Simulation summary

With PBEsol, we obtain for sodium replacing lead (Na_Pb) (site 3 of 3) in orthorhombic Pb₅Sn₃Te₈ (space group Cmmm, orthorhombic) (1 in 10) a calculated HOMO-LUMO energy gap ΔE_HL of 0.000 eV.